Relaxed structures from a DFT study of the reaction SiH3CH3* → CH3* + SiH3* on Si-terminated PtSi(011) (axes b < a < c) precovered with 4.4 PF3 per nm²

They can include metastable forms and reference structures, such as a clean host or a free molecule. Learned potentials proposed many of the starting structures, and made any amorphous part.

A slab (F21P7Pt48Si48), relaxed in rev-vdW-DF2 with the first 48 atoms held:
124
Lattice="13.2958 0 0 -5.9615 11.8844 0 0 0 27.5" pbc="T T F"
Si 6.135 1.099 6
Si 12.101 1.52 6
Si 1.321 4.07 6
Si 7.286 4.491 6
Si -3.494 7.041 6
Si 2.472 7.462 6
Si 4.988 10.012 6
Si -2.342 10.433 6
Pt 3.877 0.831 6.859
Pt 8.06 2.352 6.859
Pt -0.938 3.802 6.859
Pt 3.245 5.323 6.859
Pt 7.544 6.773 6.859
Pt -1.569 8.294 6.859
Pt 2.729 9.744 6.859
Pt 6.912 11.265 6.859
Pt 10.164 0.376 7.21
Pt 1.167 1.826 7.21
Pt 5.35 3.347 7.21
Pt 9.648 4.797 7.21
Pt 0.535 6.318 7.21
Pt 4.834 7.768 7.21
Pt -4.279 9.289 7.21
Pt 0.019 10.739 7.21
Si 7.906 0.108 8.069
Si 10.422 2.658 8.069
Si 3.091 3.079 8.069
Si 5.607 5.629 8.069
Si -1.723 6.051 8.069
Si 0.793 8.601 8.069
Si 6.758 9.022 8.069
Si -4.021 11.572 8.069
Si 4.608 0.151 9.099
Si 7.124 2.701 9.099
Si -0.206 3.122 9.099
Si 2.31 5.672 9.099
Si 8.275 6.093 9.099
Si -2.505 8.643 9.099
Si 3.461 9.065 9.099
Si 5.977 11.615 9.099
Pt 0.567 0.984 9.958
Pt 4.866 2.433 9.958
Pt 9.049 3.955 9.958
Pt 0.051 5.405 9.958
Pt 4.234 6.926 9.958
Pt 8.533 8.376 9.958
Pt -0.58 9.897 9.958
Pt 3.719 11.347 9.958
Pt 6.349 4.93 10.243
Pt 6.97 0.518 10.286
Pt 11.153 1.956 10.275
Pt 2.163 3.46 10.289
Pt -2.659 6.457 10.277
Pt 1.52 7.892 10.275
Pt 5.819 9.417 10.27
Pt -3.288 10.864 10.254
Si -1.915 4.271 11.016
Si 6.567 7.234 11.008
Si 1.736 10.214 11.009
Si 2.882 1.284 11.072
Si 8.931 1.646 11.291
Si 4.12 4.61 11.251
Si -0.701 7.586 11.293
Si 7.783 10.553 11.26
Si 5.635 1.597 12.225
Si 9.299 7.539 12.247
Si 4.456 10.494 12.221
Si -0.356 1.102 12.292
Si 8.145 4.063 12.307
Si 0.825 4.545 12.261
Si 3.271 7.023 12.306
Si -1.53 10.043 12.315
Pt 10.144 5.373 12.909
Pt 5.284 8.307 12.874
Pt 0.489 11.316 12.917
Pt 10.546 0.85 13.025
Pt 1.676 2.384 12.988
Pt -1.131 3.261 13.013
Pt 5.774 3.862 12.974
Pt 7.357 6.24 13.002
Pt 2.508 9.207 12.997
Pt -3.888 9.798 13.021
Pt 3.672 0.326 13.106
Pt 0.914 6.796 13.061
Pt 3.172 4.886 13.617
Pt 6.772 10.812 13.587
Pt 7.999 1.965 13.698
Pt -1.643 7.917 13.669
Si -1.019 5.473 14.146
Si 7.432 8.423 14.143
Si 2.644 11.409 14.129
Si 1.522 0.234 14.216
Si 4.007 2.529 14.17
Si 5.274 6.213 14.218
Si 10.108 3.269 14.263
Si 0.47 9.209 14.262
P 6.086 11.139 15.74
P 7.292 2.234 15.831
P 2.504 4.954 15.786
P -2.3 8.332 15.797
F 11.374 0.597 16.18
F 1.335 4.005 16.224
P -2.089 4.425 16.188
P 6.373 7.311 16.184
F -2.735 9.783 16.205
P 1.642 10.29 16.2
F 6.611 3.567 16.284
F 5.024 10.143 16.327
F 6.233 1.224 16.399
F 1.993 6.29 16.415
F -3.512 7.529 16.384
F 7.287 6.105 16.648
F 2.394 8.987 16.698
F -1.414 3.133 16.814
F 3.559 4.555 16.875
F -1.259 8.086 16.936
F 7.174 11.068 16.864
F 8.373 2.134 16.957
F 9.875 4.582 17.062
F -1.283 5.434 17.17
F 5.105 7.114 17.154
F 7.027 8.383 17.204
F 0.371 10.33 17.173
F 2.466 11.285 17.179
